Calculated properties

- Al2 Ga1 P3, (010) film, slab thickness ca. 12 Å, Miller indices {110} in the underlying cubic lattice, Sb substitution at the outermost P positions: HSE06@PBE E_vac − E_VBM 4.52 eV
- CsCl-type potassium iodide(110), film 15.4 angstroms in thickness: DFT-PBE E_vac − E_VBM 5.03 eV; vs lab value: KI (Fm-3m): ionisation energy 7 eV (approximate intrinsic photoelectric threshold, photoemission threshold)
- wurtzite MgTe [P63mc], (10-10) surface, 4.0 Å film: DFT-PBE E_vac − E_VBM 5.81 eV
- anhydrite (CaSO4) [Cmcm], (001) surface, 7.0 Å film: DFT-HSE06 E_vac − E_VBM 8.36 eV